Computed values

Formula  Case  Functional  Remark  Result
m-WO₃(001), clean surface  ligand transfer O* + SO2Cl2 → O-SO2Cl* + Cl*, which hands Cl to a top W atom (originally bonded to 5 O), 1.08 nm² slab cell  RPBE//r²SCAN+rVV10  not checked against measurements  ΔE_ads before reaction (negative if bound) 0.33 eV; reaction energy relative to the separated reactants 0.87 eV
α-cristobalite SiO2(101) with 4.9 single silanols per nm²  reaction O-GaMe2* + glycol → O-GaMe(OCH2CH2OH)* + CH4 (co-reactant's ligand exchange; following O-H* + GaMe3 → O-GaMe2* + CH4; the grafted Ga is bonded to one O and one OH of the surface), 1.63 nm² cell  HSE06-D3(BJ)//r²SCAN+rVV10 with a CCSD(T) cluster correction  not checked against measurements; includes a rearrangement of the surface  ΔE_ads of the pre-reaction complex (negative when bound) -1.23 eV